| formula | symmetry | case | theory | remark | result |
|---|---|---|---|---|---|
| iridium (Ir) | Fm-3m | Mo randomly substituted for Ir, concentration of 12.0 per 100 host sites | PBEsol | - | smallest nearest-neighbour separation between molybdenum atoms 2.67 angstrom; minimum interatomic distance r_min for Mo-Ir pairs 2.64 angstrom; smallest nearest-neighbour separation between iridium atoms 2.65 angstrom |
| clean (110)-oriented InAs surface | - | neutral Si atom on As's site, 1.57 nm² simulation cell | r2SCAN+rVV10 | this method missed its lab check | segregation energy from the sixth atomic layer to the top atomic layer, negative if favourable -0.05 eV; E(layer 2) − E(layer 6) -0.04 eV; segregation energy from the sixth atomic layer to the third atomic layer, negative if favourable 0.01 eV; segregation energy from the sixth to the fourth atomic layer, negative if favourable -0.02 eV |
| wurtzite AlN | P63mc | S on N's site next to a vacancy of Al, charge +1, spin 3/2, about Cs symmetry, nucleus: Al with 4 N at 1.88 to 1.90 Å, 1.9 Å from the atom with the most spin, mean of 2 alike | DD-PBE0 on HSE06 geometries | the ground state is unsure | e²qQ/h of ²⁷Al 4.54 MHz; site spin magnetisation (Voronoi-cell integration) 0.003 electrons |
| a-InGaO (In:Ga = 3:1) | - | In atom (bonded to 5 O and 1 H; to 5 O without the defect; 2.00 Å from the defect) at an O vacancy holding one H (charge +1; as H on metal; the missing O was bonded to 3 In; nearest metals In at 2.2 Å, In at 2.5 Å, In at 2.6 Å, In at 2.8 Å and Ga at 3.0 Å) | r2SCAN | such values missed their lab check, which had only other elements; a learned potential made the glass | C_Q(¹¹⁵In) -183 MHz; EFG tensor asymmetry 0.17 |
| pristine Co(0001) surface | - | reaction SiH3* → SiH2* + H* (further dissociation; following SiH4 → SiH3* + H*; the grafted Si is bonded to three Co of the surface), 0.84 nm² simulation cell | r2SCAN+rVV10 | - | transition-state interatomic distance of the Si–H bond broken in the reaction 1.98 angstrom; lower bound on the magnitude of the imaginary frequency at the transition state 491 cm^-1 |
| wurtzite gallium nitride | - | pair made of an As substitutional on N and a Be substitutional on Ga, charge +1, Cs symmetry, atom: the defect's Be, with 3 N and 1 As as neighbours | r2SCAN | the structure may be metastable in r2SCAN; the structure changed as it relaxed | on-site IFC along the stiffest principal axis (rest of the lattice fixed) 13.3 eV/Å²; on-site force constant along the intermediate principal axis (all other atoms fixed) 12.8 eV/Å²; on-site IFC (softest axis, other atoms fixed) 10.6 eV/Å² |
| HBr-modified a-HfO2 (5.0 HBr per nm² added to the bare surface) | - | recoil ejection of H2O from the surface, 4.162 eV center-of-mass recoil of H2O along the outward normal, with its O atom 3.60 Å below the highest atom and 1 O-Hf bond to the substrate, cell area 1.19 nm², T = 0 K, one trajectory | r2SCAN molecular dynamics | may be off, as the trajectory didn't conserve energy well; a learned potential made the glass | z(146.87 fs) − z(0) for H2O 3.51 angstrom; z(177.6 fs) − z(0) for H2O 4.02 angstrom; z(207.6 fs) − z(0) for H2O 4.51 angstrom; z(236.1 fs) − z(0) for H2O 5.01 angstrom |
| cobalt disilicide (CoSi2) | Fm-3m | atomic site-swapping disorder, S = 0.74 on a scale from 0 (random) to 1 (ordered), ferromagnetic start, no lattice vibrations, directional average | LDA + Kubo-Greenwood on PBEsol geometries | not checked against measurements; not fully relaxed | spin-resolved residual resistivity for spin aligned with the starting magnetization 300 μΩ-cm; residual electrical resistivity of the down-spin subband alone (initial moments taken as spin up) 330 μΩ-cm |
| gaseous CHFBr2 | - | name: dibromofluoromethane | binary-encounter-Bethe (BEB) theory on G0W0 levels//ωB97X-D3(BJ) | not checked against measurements | electron energy at the peak of the ionisation cross section 72 eV |
| La2Si2O7 (amorphous) | - | reaction Si-O + H2S → Si-SH + H-O of one molecule with one Si-O bond, lowest among the bonds of this kind examined | r2SCAN+rVV10 | this method missed its lab check on reaction energies; a learned potential made the glass; the search is unsure in glasses with a metal; the attacked bond doesn't fully break | ΔE_r with respect to the isolated gas molecule and the empty glass host (exothermic if < 0) 0.59 eV |
| amorphous In-Ga oxide (In:Ga = 2:1) | - | O atom (bonded to 2 In and 1 Ga; 2.53 Å from the defect) at an O vacancy (charge 0; the missing O was bonded to 4 In; nearest metals In at 1.8 Å, In at 1.9 Å, In at 2.4 Å, In at 2.5 Å and Ga at 3.5 Å) | LAK on r2SCAN geometries | such values missed their lab check; a learned potential made the glass | ¹⁷O quadrupole coupling constant (C_Q) 3.45 MHz |
| zinc-blende indium phosphide | - | pair made of a Mg substitutional on In and a P-on-In antisite defect, charge +1, Cs symmetry, local vibrational mode: the 6th highest of 12 found about its light atoms, mostly of atoms other than the defect's P and Mg, in a phonon gap | r2SCAN | its lab check passed, but had no case like this; further local modes may be missing | harmonic isotopic frequency shift on replacing ²⁴Mg with ²⁶Mg at the defect's Mg site -0.8 cm^-1 |
| BiSbTe3 | P2/m | Cd substitutional on Sb, ordered alloy | DD-RSH-CAM | - | minimum Cd–Te interatomic distance in charge state -1 2.96 angstrom; Cd displacement from the ideal lattice site, charge state -1 0.11 angstrom |
| amorphous In-Ga-Zn oxide (In:Ga:Zn = 1:1:4) | - | O atom (bonded to 1 In, 2 Ga and 1 Zn at 1.89 to 2.31 Å), defect-free, quenched sample 5 | LAK on r2SCAN geometries | such values missed their lab check; a learned potential made the glass; the sign means little, as η is near 1 | ¹⁷O quadrupole coupling constant (C_Q) 1.49 MHz |
| a-C:H network whose H atomic fraction is 36% (represented by C96H54) | - | reaction C-C + HBr → C-Br + H-C of one molecule with one C-C bond, at one 1.58 Å bond picked for a low transition state, with the attacked C bonded to 1 H and 2 C, and the leaving C to 4 C at angles of 91°, 113° and 133° to the bond | r2SCAN+rVV10 | this method missed its lab check on reaction energies; the glass is a bond-switching model; the search may have missed a lower form | ΔE_r with respect to the isolated gas molecule and the empty glass host (exothermic if < 0) -1.05 eV |
| clean β2(2×4)-reconstructed InAs(001) | - | reaction H2O(g) → OH* + H* (dissociative adsorption) at the two atoms of one dimer (bare As and bare As), for a top dimer in a 2.96 nm² periodic cell | transition-state theory on rev-vdW-DF2//r2SCAN+rVV10 | r2SCAN+rVV10 missed its lab check on barriers; a higher saddle may lie on the way | log10 of the gas-surface reaction rate in s⁻¹ per free site at a reactant gas pressure of 1 Torr and 400 °C -9.1; log10 of the gas-surface reaction rate in s⁻¹ per free site at a reactant gas pressure of 1 Torr and 550 °C -6.8; log10 of the gas-surface reaction rate in s⁻¹ per free site at a reactant gas pressure of 1 Torr and 700 °C -5.2 |